Computed values

| Formula | Symmetry | System | Functional | Remark | Result |
|---|---|---|---|---|---|
| Cs2AuP | Cmcm | - | GGA-PBEsol | - | volume per atom 33 Å³/atom |
| ordered LaP0.2As0.8 | Immm | (100)-oriented surface, thickness t = 6.5 Å | GGA-PBEsol | - | average DOS within approximately ±0.2 eV of the Fermi level 0.549 states/eV per atom |
| VSnS2Se2 | Cm | Sb_Se (next to 1 Sn and 2 V), substitution level 1/12 | r²SCAN | - | average DOS within approximately ±0.4 eV of the Fermi level 0.346 states/eV per atom; spin polarisation near the Fermi level 60.12 %; net spin magnetization integrated over the cell 8.923 μB; maximum spin magnetic moment on a single atom 1.675 μB |
| Na2MgIrO4 | P2/m | N_O (6-fold site), N doping level: 12.5% | GGA-PBEsol | - | average DOS within approximately ±0.4 eV of the Fermi level 0.335 states/eV per atom; spin polarisation near the Fermi level 40.68 %; net spin magnetization integrated over the cell 1.005 μB; maximum spin magnetic moment on a single atom 0.552 μB |
| AuIn | Cmcm | (001) surface, 10.7 Å film | HSE | doubtful: it includes the strain energy of another functional's geometry | surface energy γ 0.8 J/m² |
| Pb3S2Se | P21/m | (010)-oriented surface, thickness t = 8.4 Å | MS2 | - | CBM depth below vacuum 3.2 eV |
| PtZn3 | - | (100)-cut slab, approximately 8 Å thick, with Co on the outermost Pt sites | HSE | doubtful | average DOS within approximately ±0.2 eV of the Fermi level 0.199 states/eV per atom; spin polarisation near the Fermi level -0.91 %; maximum spin magnetic moment on a single atom 1.990 μB |
| BaAg2GaSn | P4/nmm | (100)-oriented surface, thickness t = 11.8 Å | HSE | - | computed band gap 0.0 eV |
| Ti4AuC2As | P-6m2 | - | GGA-PBEsol | - | lowest zone-center optical phonon frequency (negative if imaginary) 65.74 1/cm |
| Hf4TiC2N3 | Immm | - | SevenNet-l3i5 (machine-learned potential) | - | volume per atom 12 Å³/atom |
| CsGaSe2 | C2/c | In substituting for Ga, 1 in 8 | HISS+SOC | - | computed largest gap near E_F 3.817 eV; computed ε(lowest unoccupied) − ε(highest occupied) 3.817 eV |
| Sc5Sb4Se | Immm | neutral Sc interstitial, 30-atom cell | HSE | - | average DOS within approximately ±0.4 eV of the Fermi level 0.377 states/eV per atom |
| Ni5Si | Pmmn | neutral B_i, 24 atoms per supercell | r²SCAN | - | average DOS within approximately ±0.4 eV of the Fermi level 0.860 states/eV per atom; spin polarisation near the Fermi level -21.55 %; maximum spin magnetic moment on a single atom 0.326 μB |
| Zr5C4N | Immm | (001) surface, 16.4 Å film | r²SCAN+D3(BJ)-ATM | - | electron work function 3.1 eV |
| Zr5In3 | P63/mcm | neutral In_Zr (8-fold site), 32-atom supercell, Zr-rich conditions | r²SCAN+SOC | - | E_form 1.5 eV |
| WRu2Si | - | (110)-cut slab, around 8 Å in thickness, indices relative to the ordered structure's axes, outermost Ru exchanged for Ni | DFT-LDA | doubtful | average DOS within approximately ±0.2 eV of the Fermi level 0.611 states/eV per atom |
| ordered GaP0.6As0.4 | Cm | (010)-oriented surface, thickness t = 5.9 Å | GGA-PBEsol | - | CBM depth below vacuum 5.0 eV |
| La2TaN3O | Immm | (100) surface, 5.9 Å film | HISS | - | computed E_g (direct) 1.710 eV |
| ZrMnPt2 | I4/mmm | (100)-oriented surface, thickness t = 6.0 Å | HSE | - | electron work function 4.1 eV |
| W | Pm-3n | Ta substituting for W (12-fold site), 1 in 32 | vdW-DF3-opt2 | - | average DOS within approximately ±0.4 eV of the Fermi level 0.445 states/eV per atom |
| Y2Au2Bi | P4/mbm | (100)-oriented surface, thickness t = 11.8 Å | HSE | - | computed band gap 0.0 eV |
| ordered InP0.2As0.8 | Imm2 | (100)-oriented surface, thickness t = 6.4 Å | GGA-PBEsol | - | surface energy γ 0.6 J/m² |
| Mg6IrZn | I4/mmm | Cu_Zn, substitution level 1/9 | r²SCAN | - | substitution energy 0.0 eV |
| Ba2F2BrI | P4mm | S_Br, substitution level 1/4 | N12 | doubtful: differences from other cells or methods may come from unequal k-meshes, smearings or other settings | maximum spin magnetic moment on a single atom 0.517 μB |
| Ti5RhSb2 | I4/mcm | (101) surface, 9.2 Å film | HSE | doubtful: it includes the strain energy of another functional's geometry | surface energy γ 1.6 J/m² |
| rubidium hexaiodopalladate | I4/m | (101)-oriented surface, thickness t = 19.0 Å | mTASK | - | ionization potential 5.8 eV |
| MgHf2Pd9 | P4/mmm | neutral Pd_Hf, 24-site supercell, all Δμ = 0 relative to the elemental phases | r²SCAN+SOC | - | E_form 3.8 eV |
| Cs2Y2S3Te | P3m1 | (11-20) surface, 8.3 Å film | r²SCAN | - | surface energy γ 0.5 J/m² |
| ordered Sc3BiSe5.5S0.5 | Pm | - | r²SCANh | doubtful: it includes the strain energy of another functional's geometry | enthalpy of mixing ΔH_mix from the P21/m end members Sc3BiS6 and Sc3BiSe6 -3.351 meV/atom |
| CeCuOTe | P4/nmm | - | GGA-PBEsol | - | net magnetic moment μ 0.2 Bohr magnetons per atom |
| Sc3Ru2Au | P4/mmm | - | MACE-MPA-0 (machine-learned potential) | - | volume per atom 18 Å³/atom |
| In2GaPAs2 | P3m1 | neutral Ga vacancy (next to 3 As and 1 P), 48-atom cell | GGA-PBEsol | doubtful | net spin magnetization integrated over the cell 0.347 μB; maximum spin magnetic moment on a single atom 0.064 μB |